We ran PBE on the niobium arsenide Nb₂As (P6₃/mmc) and found that its atomic volume is 18 Å³/atom.
We ran HSE06 on GdAlWO6 (Pna21) and found that its atomic volume is 11 Å³/atom.
When the rubidium bismuth titanium oxide RbBiTi₂O₆ (Imm2) is calculated with r2SCAN+rVV10, the atomic volume is 13 Å³/atom.
We ran r²SCAN on Rh2MnAl (Fm-3m) and found that its atomic volume is 14 Å³/atom.
When Cs₄AsI (P2₁/m) is calculated with r2SCAN+rVV10, the atomic volume is 47 Å³/atom.
We ran r²SCAN on PbSn2F6 (P-1) and found that its atomic volume is 19 Å³/atom.
We ran r²SCAN on the V-Os-Be compound VOsBe (Pnma) and found that its atomic volume is 12 Å³/atom.
When the yttrium platinum germanide Y₂Pt₃Ge₅ (Ibam) is calculated with r²SCAN, the atomic volume is 19 Å³/atom.